DFT results

A (010)-oriented surface of K$_2$PdF$_3$Br (space group Amm2, #38) (19.8 Å thick layer) was studied in r2SCAN+D3(BJ), where its EA equals 3.91 eV.
The (110) surface of Lu4Hf3O12 (space group P-1) (7.8 Å film) was studied in r2SCAN+D3(BJ)-ATM, where its EA equals 1.97 eV.
A (11$\bar{2}$0)-oriented surface of CsRbO (space group R3m, #160) (10.3 Å thick layer) was studied in LDA, where its EA equals 1.96 eV.
Within r2SCAN+D3(BJ), a sheet of Te2Se (space group P63mc) (2 layers) (remark: doubtful) is found to have an EA of 5.29 eV.
Within HSE06, a (11$\bar{2}$0)-oriented surface of BaPbF$_6$ (space group R$\bar{3}$, #148) (11.1 Å thick layer) is found to have an EA of 5.31 eV.
A (010)-oriented surface of BiIn$_3$S$_6$ (space group P2$_1$/m, #11) (5.8 Å thick layer) was studied in LDA, where its EA equals 5.09 eV.
Within rMS-RPBEl, a (100)-oriented surface of Ba$_2$GaAsP (space group Pmmn, #59) (8.6 Å thick layer) is found to have an EA of 2.50 eV.
A (11$\bar{2}$0)-oriented surface of ordered In$_{0.25}$Al$_{0.75}$P$_{0.75}$Sb$_{0.25}$ (space group R3m, #160) (8.1 Å thick layer) was studied in LDA, where its EA equals 4.37 eV.
A (010)-oriented surface of BaMo$_2$F$_8$ (space group Immm, #71) (8.3 Å thick layer) was studied in r2SCAN+D3(BJ) (remark: not the ground state), where its EA equals 3.38 eV.
A (0001)-oriented surface of CdO (space group P6$_3$/m, #176) (7.4 Å thick layer) was studied in HSE06, where its EA equals 4.27 eV.
The neutral point defect Te$_{Bi}$ in a sheet of SiBiTe$_3$ (periodic cell with 30 atoms) was studied in HSE06, where its EA equals 4.01 eV.
Within HISS+SOC, a (010)-oriented surface of AgTeI (space group C2/m, #12) (4.2 Å thick layer) is found to have an EA of 5.01 eV.
Within r2SCAN+rVV10, a (10$\bar{1}$0)-oriented surface of BaCuO$_2$ (space group P3$_1$21, #152) (6.5 Å thick layer) is found to have an EA of 2.21 eV.
A (010)-oriented surface of InAlBSb$_3$ (space group Imm2, #44) (4.2 Å thick layer) was studied in HSE06, where its EA equals 3.71 eV.
Within r2SCAN+D4, a sheet of InGa3Se3S (space group Pm) (2 layers) (remark: doubtful) is found to have an EA of 4.06 eV.
Within rVV10, a sheet of Pt2SSe3 (space group P21/m) (2 layers) is found to have an EA of 4.90 eV.